Calculated properties

MACE-MPA-0 (machine-learned potential) predicts that LiAlTi2O6 (Pmm2) (remark: doubtful: it relaxed to a cell whose proportions differ from the given one's by over 8%) has an E_form of -2.84 eV per atom.